ordered Rb0.5K0.5S (P-62m, no. 189) by r2SCAN+rVV10 => G-modulus 10 GPa, Young's modulus (Y) 25 GPa
CdAl4As4S (I-4, no. 82) by r2SCAN => G-modulus 36.3 GPa, Young's modulus (Y) 93 GPa